Calculated properties

r²SCAN run on rhombohedral Ge₄SnSe₂Te₃ in R-3m, No. 166 finished: volumetric mass density = 6.116 g/cc, mean nearest-neighbour distance = 2.931 Å, unit-cell edge length a = 4.181 Å, unit-cell parameter c = 51.11 Å, average Ge-site bond length (6 nearest neighbors) = 2.948 Å
r²SCAN run on rhombohedral HgInPS in R3m, No. 160 finished: volumetric mass density = 6.068 g/cc, mean nearest-neighbour distance = 2.491 Å, unit-cell edge length a = 4.176 Å, unit-cell parameter c = 20.57 Å, average S-site bond length (4 nearest neighbors) = 2.608 Å